According to HSE06, Ge$_{2}$Sb$_{2}$Se$_{2}$S$_{3}$ (space group Cm) (remark: doubtful: it includes the strain energy of another functional's geometry) has an alloy formation enthalpy from the Cm parent compounds Ge$_{2}$Sb$_{2}$Se$_{5}$ and Ge$_{2}$Sb$_{2}$S$_{5}$ of 7.209 meV atom⁻¹.